According to DFT (r2SCAN), Cd substituting for Al at an intrinsic stacking fault (ISF) on (111) in aluminum arsenide (space group F-43m) (in the q = -1 charge state) has a Bader charge on Cd at the site closest to the fault plane of 0.56 e, a d_min(Cd–X) at the site nearest the fault plane, X = any neighboring atom of 2.604 Å, a Bader charge of Cd far from the fault of 0.54 e and a d_NN(Cd) far from the fault of 2.595 Å. At the DFT (r2SCAN) level, one Cd interstitial in carbon-doped oxide (SiCOH) with one in four bridges being CH2 (charge state +2, ground-state site in each structural model, averaged over models) (remark: the glass is a bond-switching model) shows a QTAIM charge of Cd of 1.39 e and a total magnetization of 0 μ_B. According to DFT (r2SCAN), Cd dissolved interstitially in low-k organosilicate glass (SiCOH) with two CH3 groups for every three Si (charge state 0, averaged over cells) (remark: the glass is a bond-switching model) has a Bader atomic charge of Cd at the migration starting point of 0.09 e, a total spin moment at the initial state (IS) of the hop of 0 μ_B, a nearest-neighbour distance of Cd in the initial state of migration of 3.10 Å and an initial-state strain energy of the glass matrix for migration of 0.02 eV. At the r2SCAN (VASP) level, Cd on Ga's site at the antiphase boundary on (110) in GaAs (space group F-43m) (after sliding sideways from the ideal structure, charge -1) shows a Bader charge on Cd at the site closest to the fault plane of 0.3 e, a d_min(Cd–Ga) at the site closest to the fault plane of 2.476 Å, an off-site shift Δr(Cd) at the site closest to the fault of 0.02 Å, a Bader charge of Cd far from the fault of 0.5 e, a minimum Cd–As distance far from the fault plane of 2.574 Å and an off-site shift Δr(Cd) at a site remote from the fault of 0.01 Å. According to DFT (r2SCAN), an extra Cd atom in amorphous SiO2 (charge 0, mean over cells' lowest sites) (remark: a learned potential made the glass) has a QTAIM charge of Cd of 0.10 e and a total magnetization of 0 μ_B. According to r2SCAN (VASP), Cd substituting for Al at an intrinsic stacking fault (ISF) on (111) in aluminum phosphide (space group F-43m) (in the q = -1 charge state) has a Bader charge on Cd at the site closest to the fault plane of 0.6 e, a d_min(Cd–P) at the site closest to the fault plane of 2.521 Å, an off-site shift Δr(Cd) at the site closest to the fault of 0.03 Å, a Bader charge of Cd far from the fault of 0.6 e, a minimum Cd–P distance far from the fault plane of 2.518 Å and an off-site shift Δr(Cd) at a site remote from the fault of 0.01 Å. According to DFT (r2SCAN), Cd substituting for Ga at an intrinsic stacking fault (ISF) on (111) in gallium nitride (space group F-43m) (in the q = -1 charge state) has a Bader charge on Cd at the site closest to the fault plane of 1.00 e, a d_min(Cd–X) at the site nearest the fault plane, X = any neighboring atom of 2.173 Å, a Bader charge of Cd far from the fault of 0.99 e and a d_NN(Cd) far from the fault of 2.172 Å. At the DFT (r2SCAN) level, Cd_i in a-SiCN:H ([H] = 39 at.%) (charge state +2, ground-state site in each structural model, averaged over models) (remark: the glass is a bond-switching model) shows a QTAIM charge of Cd of 1.06 e and a total magnetization of 0 μ_B.